Simulation summary

At the r2SCAN meta-GGA level, Ge3 Zr5 (11-22) [P63/mcm] shows a surface energy per unit area of 1.80 J/m2.
At the HSE06 hybrid DFT level, Bi1 Li1 Te2 [R-3m] shows a computed smallest valence-to-conduction band separation at the same k-point of 1.61 eV.